Simulation summary

a-HZO (Zr:Hf = 61:39) | r2SCAN (remark: a learned potential made the glass) | static dielectric constant 21.1
a-As-S-Se (44.8 at.% S and 9.2 at.% Se, balance As) | HSE06 (remark: a learned potential made the glass) | theoretical gap without tail states 2.42 eV
a-Te-As-Si (14 at.% As and 10 at.% Si, balance Te) | HSE06 (remark: a learned potential made the glass) | theoretical gap without tail states 1.39 eV
amorphous Ti64Y36 oxide | r2SCAN+rVV10 (remark: a learned potential made the glass) | density 4.515 g/cm³ | Young's modulus 132 GPa | mean coordination of the cations 6.15 | mean bond length 2.097 Å | formation energy -3.55 eV/atom
a-Se-Sb-Ge-Ga (24 at.% Sb, 23 at.% Ge and 12 at.% Ga, balance Se) | a learned potential | density 5.120 g/cm³ | number density 35.57 atoms/nm³ | mean coordination 3.207
a-Al13.2Si10.6Zr7.2Y6.8O56.1N6.2 | r2SCAN with HSE06's shift (remark: a learned potential made the glass) | theoretical Tauc gap 4.80 eV | refractive index at 633 nm 1.851
a-Si29.1Ca9.2O50.6N11.1 | r2SCAN+rVV10 (remark: a learned potential made the glass) | density 2.698 g/cm³ | Young's modulus 84.5 GPa | mean coordination of the cations 4.49 | mean bond length 1.901 Å | formation energy -2.70 eV/atom
a-Te-Ge-Se (17 at.% Ge and 8 at.% Se, balance Te) | r2SCAN with HSE06's shift (remark: a learned potential made the glass; this method failed a lab check: Tauc gap, between like materials) | theoretical Tauc gap 0.684 eV